Calculated properties

Q: What does optB88-vdW//rev-vdW-DF2 give for the reaction CH3CHO* → CH3CO* + H* on Mo(110) (remark: the same calculation in rev-vdW-DF2 missed its lab check)?
A: The activation barrier from the adsorbed reactant is 0.32 eV and the energy of the transition state relative to the gas-phase reactant is -1.78 eV.

Task: estimate the RPBE//rev-vdW-DF2 result for cyclo[C(C(C)(CH2))CHCHC(CH2)CHCH]* → cyclo[C(C(C)(CH))CHCHC(CH2)CHCH]* + H* on Ru(0001).
Answer: activation barrier from the adsorbed reactant 0.87 eV